DFT results

With optB88-vdW//r²SCAN+rVV10, we obtain for the reaction [C4H6O]H* + RuO4 → [C4H6O]ORuO2(OH)* at a full inhibitor layer of butanal (bound by butanal → C4H7O* + ½ H2; 3.8 per nm²) on bare Ru(0001) (1.57 nm² cell) (remark: not checked against measurements) a final-state energy with products adsorbed, relative to reactants at infinite separation of -2.12 eV.